First-principles data

According to GGA-PBEsol, Ca₂IrRhN₂ [Pmmm] has a B_0 of 110 GPa.